First-principles data

Formula	Case	Method	Remark	Result
indium(III) phosphide	Sn_{i}, at the lowest point of the migration energy curve	HSE06 hybrid DFT	a rival form or path lies close; the same calculation in r2SCAN missed its lab check	V_rel (q = +2, EF = VBM) 35.6 Å^3; Ω_rel for q = +2 with EF at the conduction-band minimum 64.0 Å^3
pristine W(110)	reaction [S]* + HfCl4 → Cl* + [S]HfCl3* at a full inhibitor layer of 1,2-ethanedithiol (bound by ethanedithiol → C2H4* + 2 S* + H2; 2.0 per nm²), 1.48 nm² supercell	rev-vdW-DF2//r2SCAN+rVV10	not checked against measurements	reaction energy to the adsorbed products, relative to the separated reactants -0.88 eV; overall energy change of reaction from isolated reactants to isolated products 3.20 eV
m-hafnium dioxide	Cr_{Hf}, charge 0, spin 1, about C1 symmetry, nucleus: O with 1 Cr at 1.81 Å and 2 Hf at 2.21 to 2.23 Å, 1.81 Å from the atom with the most spin	r2SCAN on HSE06 geometries	the sign means little, as η is near 1	¹⁷O nuclear quadrupole coupling e²Qq/h -3.00 MHz
oxygen vacancy near the interface of a HfO2/SiO2 bilayer on (001)-oriented Si0.75Ge0.25 strained to the lattice parameter of Si	2.6 Å into the amorphous SiO2 from interface 1, the upper (001) face of Si0.75Ge0.25 against SiO2, total charge 0, reaction: among the atoms of Si-Si + H2, a step that breaks H-H and forms Hf-O, Si-H and Si-H	r2SCAN meta-GGA	one path at one site in one model; a more direct path may be much lower; not checked against measurements	transition-state energy relative to the isolated neutral site and gas-phase H2 1.72 eV
RuAl (CsCl structure) Σ3 (112)[1-10] STGB containing Ni substituted for Ru	GB solute coverage = 1.15 atoms nm⁻²	r2SCAN meta-GGA	not checked against measurements; the solute's site lies off the boundary plane	segregation energy from the same sort of site in bulk RuAl (negative if bound) at the most stable site 0.00 eV
gas-phase reaction BMe2(SMe) → BMe2 + SMe	-	ωB97M-V//PBE0-D3(BJ)	not checked against measurements	bond dissociation enthalpy, ΔH_298 448.0 kJ mol⁻¹; reaction Gibbs free energy at 298 K and 1 bar 396 kJ mol⁻¹; reaction Gibbs free energy at 500 K and 1 bar 359 kJ mol⁻¹; reaction Gibbs free energy at 700 K and 1 bar 323 kJ mol⁻¹
amorphous In-Ga-Zn oxide (In:Ga:Zn = 5:1:6)	O atom (bonded to 4 Zn; 3.01 Å from the defect) at interstitial H (charge -1; as a hydroxyl; nearest metals In at 2.6 Å, Zn at 2.6 Å, In at 2.7 Å, Zn at 2.7 Å and In at 2.8 Å)	r2SCAN meta-GGA	such values missed their lab check; a learned potential made the glass; the structure isn't a minimum in HSE06; it may ionize in a larger cell; metals trap two of the electrons, and in HSE06 such forms are almost never as stable as charge +1	electric quadrupole coupling constant C_Q of the O-17 nucleus -2.59 MHz; asymmetry parameter of the nuclear quadrupole interaction 0.28
Fe(H3SiO4)(H2O)5²⁺ (aq)	octahedral, sextet, ligand bound by 1 O, protonated at O ×3; ligand, in any protonation state: silicate	ωB97M-V/SMD//B3LYP-D4 with no outer waters	-	Fe charge in Knizia's intrinsic atomic orbital scheme 1.95 e; Σq_IAO over the H3SiO4 ligand -0.51 e; average IAO charge per water ligand 0.11 e; charge of the most positive hydrogen atom in the intrinsic atomic orbital basis 0.451 e; Fe spin population 4.34
amorphous indium gallium zinc oxide with an atomic ratio of In:Ga:Zn = 1:1:4	O atom (bonded to 4 Zn; 3.81 Å from the defect) at interstitial H (charge +1; as a hydroxyl; nearest metals Zn at 2.3 Å, Zn at 2.4 Å, Zn at 2.4 Å, In at 2.5 Å and Zn at 2.6 Å)	LAK on r2SCAN geometries	such values missed their lab check; a learned potential made the glass; includes a lasting rearrangement of the glass	electric quadrupole coupling constant C_Q of the O-17 nucleus -2.28 MHz
Cu(111) with adsorbed OCH3 and no other surface species or termination layer	molecular adsorption, coverage 1.14 nm⁻²	RPBE	the same calculation in r2SCAN+rVV10 missed its lab check	binding energy to the surface (negative if bound) -1.94 eV
monoclinic (P21/c) Hf0.5Zr0.5O2 with Sr on 3.12% of the cation sites and compensating vacancies on 1.56% of the O sites	clamped to the polar phase's (111) plane at +1% biaxial strain, in its own lowest orientation, one quasi-random Zr16Hf15SrO63 cell	DFT-LDA	not checked against measurements	tr(ε^S)/3 (static, relative) 19.6; static permittivity normal to the film at fixed strain, with its long axis at about 55° to the film's normal, its twofold axis at about 55° to the film's normal and the normal within its obtuse angle 20.9; ε∞ (mean) 5.28; minimum principal value of the static relative permittivity tensor at fixed strain 17.4; intermediate principal clamped static permittivity ε^S 20.0; highest principal static k value at fixed strain 21.4
free-standing fluorite (Fm-3m) CeO2(111) slab with 2 cation layers	no adsorbates	one-shot HSE06 on r2SCAN+rVV10 orbitals and geometries	not checked against measurements; the k-mesh can miss a band edge	E_vac − E_VBM averaged over both surfaces 7.08 eV